Computed values

alpha-zirconium monosilicide, r2SCAN-relaxed structure, b < c < a by GGA-PBEsol → specific Sharvin conductance, (111) plane 0.251 ×10¹⁵ S/m²
hexagonal ZrPt3, cell and coordinates from the r²SCAN meta-GGA by r2SCAN+SOC → specific Sharvin conductance, (0001) plane 0.147 ×10¹⁵ S/m², specific Sharvin conductance, (10-10) plane 0.0869 ×10¹⁵ S/m², specific Sharvin conductance, (11-20) plane 0.0872 ×10¹⁵ S/m², specific Sharvin conductance, (10-11) plane 0.103 ×10¹⁵ S/m²
CsCl-type LiAg by GGA-PBEsol (remark: not checked against measurements) → specific Sharvin conductance, (001) plane 0.798 ×10¹⁵ S/m², specific Sharvin conductance, (110) plane 0.775 ×10¹⁵ S/m², specific Sharvin conductance, (111) plane 0.842 ×10¹⁵ S/m², ⟨G/A⟩ in the ballistic limit, averaged over all plane normals 0.804 ×10¹⁵ S/m²
delta-dinickel silicide by r²SCAN (remark: not checked against measurements) → specific Sharvin conductance, (001) plane 0.601 ×10¹⁵ S/m², specific Sharvin conductance, (100) plane 0.677 ×10¹⁵ S/m², specific Sharvin conductance, (010) plane 0.643 ×10¹⁵ S/m², specific Sharvin conductance, (110) plane 0.671 ×10¹⁵ S/m², specific Sharvin conductance, (101) plane 0.675 ×10¹⁵ S/m², specific Sharvin conductance, (011) plane 0.636 ×10¹⁵ S/m²